First-principles data

Y<sub>2</sub>MgIr<sub>5</sub>B<sub>2</sub> (P4/mbm) was studied in r²SCAN, where its reflectance (λ = 450 nm) equals 51 %, its reflectance (λ = 550 nm) equals 53 %, its reflectance (λ = 633 nm) equals 51 % and its reflectance (λ = 650 nm) equals 52 %.

Ca<sub>2</sub>Pd<sub>4</sub>AlGe<sub>3</sub> (P-4m2) was studied in r²SCAN, where its reflectance (λ = 450 nm) equals 55 %, its reflectance (λ = 550 nm) equals 69 %, its reflectance (λ = 633 nm) equals 66 % and its reflectance (λ = 650 nm) equals 66 %.

Within r²SCAN, PdAl<sub>4</sub>Si (R-3m) is found to have a reflectance (λ = 450 nm) of 62 %, a reflectance (λ = 550 nm) of 53 %, a reflectance (λ = 633 nm) of 54 % and a reflectance (λ = 650 nm) of 54 %.

Within r²SCAN, CaRu<sub>2</sub>Ge<sub>2</sub> (I4/mmm) is found to have a reflectance (λ = 450 nm) of 39 %, a reflectance (λ = 550 nm) of 44 %, a reflectance (λ = 633 nm) of 44 % and a reflectance (λ = 650 nm) of 44 %.

Pd<sub>8</sub>GaAl<sub>2</sub> (C2/m) was studied in r²SCAN, where its reflectance (λ = 450 nm) equals 53 %, its reflectance (λ = 550 nm) equals 58 %, its reflectance (λ = 633 nm) equals 60 % and its reflectance (λ = 650 nm) equals 60 %.

Within r²SCAN, CrRh<sub>4</sub>Ir (Cmmm) is found to have a reflectance (λ = 450 nm) of 72 %, a reflectance (λ = 550 nm) of 74 %, a reflectance (λ = 633 nm) of 75 % and a reflectance (λ = 650 nm) of 75 %.

NiCu<sub>4</sub>Au<sub>5</sub> (P4/mmm) was studied in r²SCAN, where its reflectance (λ = 450 nm) equals 54 %, its reflectance (λ = 550 nm) equals 64 %, its reflectance (λ = 633 nm) equals 70 % and its reflectance (λ = 650 nm) equals 72 %.

Within r²SCAN, MgRh3In2 (P4/mmm) is found to have a reflectance (λ = 450 nm) of 50 %, a reflectance (λ = 550 nm) of 53 %, a reflectance (λ = 633 nm) of 54 % and a reflectance (λ = 650 nm) of 54 %.

Within r²SCAN, Hf<sub>2</sub>Rh<sub>2</sub>Au (P4/mbm) is found to have a reflectance (λ = 450 nm) of 45 %, a reflectance (λ = 550 nm) of 46 %, a reflectance (λ = 633 nm) of 49 % and a reflectance (λ = 650 nm) of 49 %.

Within r²SCAN, La<sub>2</sub>IrCu (P2<sub>1</sub>/m) is found to have a reflectance (λ = 450 nm) of 49 %, a reflectance (λ = 550 nm) of 48 %, a reflectance (λ = 633 nm) of 49 % and a reflectance (λ = 650 nm) of 50 %.

Within r²SCAN, Ta<sub>2</sub>MnRu (Fm-3m) is found to have a reflectance (λ = 450 nm) of 58 %, a reflectance (λ = 550 nm) of 57 %, a reflectance (λ = 633 nm) of 55 % and a reflectance (λ = 650 nm) of 54 %.

Within r2SCAN+rVV10, GdZrSb (I4/mmm) is found to have a reflectance (λ = 450 nm) of 41 %, a reflectance (λ = 550 nm) of 41 %, a reflectance (λ = 633 nm) of 44 % and a reflectance (λ = 650 nm) of 44 %.